Calculations on C4H16N10O6Se (space group P-1) with r2SCAN with spin–orbit coupling yield a SOC-induced valence-band spin splitting of 0.00 meV, a linear spin-splitting coefficient for holes of 0.00 eV Å, a spin-splitting energy ΔE (CB) of 0.00 meV and a SOC-induced spin-splitting parameter α (conduction band) of 0.00 eV Å. With r2SCAN with spin–orbit coupling, we obtain for Ba2SiO4 (space group P21/m) a SOC-induced valence-band spin splitting of 0.00 meV, a linear spin-splitting coefficient for holes of 0.00 eV Å, a spin-splitting energy ΔE (CB) of 0.00 meV and a SOC-induced spin-splitting parameter α (conduction band) of 0.00 eV Å.